DFT (PBEsol) gives Ag1 As2 Co1 Si2 in R3m, No. 160 an electronic density of states near the Fermi level (within about 0.2 eV) of 0.446 states/eV per atom.